Ba2GaSi3 (space group Fmmm), neutral Ga interstitial, 24-atom cell by DFT (r2SCAN) => max. displacement of host atoms 0.314 Å